Calculated properties

| Crystal | Case | Theory | Remark | Quadrupole interaction constant eQV_zz/h for zirconium-91 [MHz] |
|---|---|---|---|---|
| monoclinic ZrO2 | oxygen vacancy neighboring nitrogen replacing oxygen, charge 0, spin 1/2, on the O site with 4 Zr at a mean 2.21 Å and the O site with 3 Zr at a mean 2.09 Å, about C1 symmetry, nucleus: Zr with 6 O at 2.08 to 2.28 Å and 1 N at 2.21 Å, 6.23 Å from the atom with the most spin | PBEsol on HSE06 geometries | not checked against measurements | -28.2 |